Calculated properties

* NbTaC₂(010) in C2/m, 6.3-Å-thick slab: DFT-PBEsol mean density of states in a window of roughly ±0.2 eV centred on EF 0.431 states/eV per atom
* Ni₃Si in Pm3̄m: DFT-PBE (remark: doubtful) mean density of states in a window of roughly ±0.2 eV centred on EF 0.462 states/eV per atom
* SrSi₂(112̄0) in P3̄m1, 7.9-Å-thick slab: DFT-PBE (remark: doubtful) mean density of states in a window of roughly ±0.2 eV centred on EF 0.335 states/eV per atom
* CoPtOSe(112̄0) in R3m, 4.6-Å-thick slab: DFT-PBE mean density of states in a window of roughly ±0.2 eV centred on EF 1.008 states/eV per atom
* NbTiO₄(010) in Cmmm, 10.2-Å-thick slab: vdW-DF-C09 mean density of states in a window of roughly ±0.2 eV centred on EF 0.575 states/eV per atom
* Sn₂TiSe₆ in R3̄: PBE+D3(BJ) mean density of states in a window of roughly ±0.2 eV centred on EF 0.425 states/eV per atom
* Ni2In3 in P-3m1, (10-10) surface, 3.8 Å film: DFT-PBE mean density of states in a window of roughly ±0.2 eV centred on EF 0.895 states/eV per atom
* FeCoB2 in Pmn21, (100) surface, 9.0 Å film: WC mean density of states in a window of roughly ±0.2 eV centred on EF 0.618 states/eV per atom, spin polarisation near the Fermi level -47.41 %, maximum local spin moment 2.237 μB
* AlMnY, thin (100)-oriented layer, ~10 Å thick, indexed on the ordered crystal's axes, outermost Al replaced by As: DFT-PBE mean density of states in a window of roughly ±0.2 eV centred on EF 1.028 states/eV per atom, spin polarisation near the Fermi level -22.57 %, maximum local spin moment 2.922 μB
* AuGa2 in Fm-3m, (110) surface, 4.4 Å film: DFT-PBE (remark: doubtful) mean density of states in a window of roughly ±0.2 eV centred on EF 0.479 states/eV per atom
* BiSn, thin (100)-oriented layer, approx. thickness 9 Å, In instead of the outermost Sn: DFT-r2SCAN (remark: doubtful) mean density of states in a window of roughly ±0.2 eV centred on EF 0.486 states/eV per atom
* Mo₂Nb₂Ta₂C₃(001) in C2/m, 7.0-Å-thick slab: DFT-PBE mean density of states in a window of roughly ±0.2 eV centred on EF 0.809 states/eV per atom
* L10 AgAu: DFT-PBE mean density of states in a window of roughly ±0.2 eV centred on EF 0.296 states/eV per atom, average band velocity magnitude at EF 12.19 10⁵ m/s
* SiAl₂(101̄0) in P3̄m1, 17.2-Å-thick slab: DFT-PBE mean density of states in a window of roughly ±0.2 eV centred on EF 0.391 states/eV per atom
* MoW₂Ge₂Si₄(100) in Fmm2, 6.9-Å-thick slab: DFT-r2SCAN mean density of states in a window of roughly ±0.2 eV centred on EF 0.632 states/eV per atom
* 1T-FeCl2 in P-3m1, sheet, 2 layers: DFT (LDA) mean density of states in a window of roughly ±0.2 eV centred on EF 0.935 states/eV per atom, spin polarisation near the Fermi level -100 %, maximum local spin moment 3.378 μB